First-principles data

py-sc-fermi, on r2SCAN+rVV10's energies with HSE06's band edges gives 1T-PtS2 (P-3m1) a log10 of the dissolved n-type dopant concentration (atoms/cm³) of 15.9, a log10 of the electron carrier density n (cm⁻³) at 300 K of 13.9 and a depth of E_F below the CBM at 300 K of 0.33 eV.

py-sc-fermi, on r2SCAN's energies with HSE06's band edges predicts that rocksalt magnesium sulphide (put: donor, on: cation, density: saturated, kelvin: 300, level: hse06-edges) (remark: or more) has a log10 of the dissolved n-type dopant concentration (atoms/cm³) of 21.2.